| Crystal | Symmetry | Functional | Smallest direct bandgap in single-shot GW (G₀W₀) with spin–orbit effects [eV] | Calculated difference between the direct and fundamental band gaps (G0W0+SOC) [eV] |
|---|---|---|---|---|
| Al4CaSrO8 | P21 | G₀W₀@r2SCAN (with r2SCAN's spin-orbit coupling added) | 7.42 | 0.10 |